First-principles data

YRbCs₂Cl₆ (Fm3̄m) by r2SCAN+U ΔSCF, scaled to measurement → estimated energy of the first Ce³⁺ 4f–5d absorption band 3.66 eV